Computed values

Compound, Space group, System, Functional, Remark, Result
alpha-quartz SiO2, P3221, "Al-Cu pair (Al_Si–Cu_i), charge 0, atom: O with 1 Si at 1.61 Å, 1 Al at 1.77 Å and 1 Cu at 2.11 Å, 1.8 Å from the defect", r²SCAN, -, O Bader charge q (ground state) -1.59 e; Bader charge difference Δq of O (defective minus pristine crystal) 0.04 e
diamond-cubic Ge, Fd-3m, "interstitial Ti, at the measured lattice, charge +2, spin 1, about C3v symmetry, nucleus: Ge with 4 Ge at 2.44 to 2.45 Å, 6.19 Å from the atom with the most spin, mean of 6 alike", HSE, the isotropic part lacks core polarization, ⁷³Ge A-tensor principal component with the smallest absolute value -1.36 MHz; ⁷³Ge principal hyperfine coupling constant of intermediate magnitude -1.38 MHz; largest-magnitude principal value of the ⁷³Ge hyperfine tensor -1.57 MHz
ordered Ga0.25Al0.75P, P-43m, "Pt-on-Ga substitution (Pt_Ga), ordered phase of the alloy", r²SCAN, this charge state isn't settled, minimum Pt–P interatomic distance in charge state +1 2.33 Å; Pt dopant offset from the lattice site at q = +1 0.13 Å; minimum Pt–P interatomic distance in charge state 0 2.37 Å; Pt dopant offset from the lattice site at q = 0 0.00 Å; minimum Pt–P interatomic distance in charge state -1 2.35 Å; Pt dopant offset from the lattice site at q = -1 0.14 Å
amorphous gallium zinc oxide with an atomic Ga:Zn ratio of 2:1, -, "Ga atom (bonded to 4 O; 3.59 Å from the defect) at an O vacancy holding one H (charge +1; as H on metal; the missing O was bonded to 2 Ga and 1 Zn; nearest metals Zn at 1.7 Å, Ga at 1.8 Å, Ga at 3.1 Å, Ga at 3.3 Å and Ga at 3.3 Å)", HSE06 on r²SCAN geometries, such values missed their lab check; a learned potential made the glass, ⁷¹Ga quadrupole coupling constant (C_Q) -14.5 MHz